Crystal	Case	Theory	Remark	Energetically favoured charge state with EF at the top of the Al₀.₂₅Ga₀.₇₅N valence band [e]	Stable defect charge state at EF = EC of Al₀.₂₅Ga₀.₇₅N [e]
N3≡Ga• + OH near the polar-face Si₃N₄/Al₀.₂₅Ga₀.₇₅N interface	site in Al₀.₂₅Ga₀.₇₅N, distance to interface 1 = 0.6 Å, Al₀.₂₅Ga₀.₇₅N(0001) metal face next to Si₃N₄	r2SCAN	one site in one model; shallow levels aren't counted; a lower structure may be missing; the passivant also bonds to other atoms; the carrier is trapped on other atoms nearby; its depth differs with its charge	1	0.00
substitutional Al on the Si site near the interface of SiO₂ on the polar faces of Al₀.₂₅Ga₀.₇₅N	N-face (0001̄) Al₀.₂₅Ga₀.₇₅N/a-SiO₂ interface 2, site 1.9 Å into the SiO₂, bonded to 1 N + 3 O	HISS	one site in one model; shallow levels aren't counted; includes a wider rearrangement of the stack	1	-1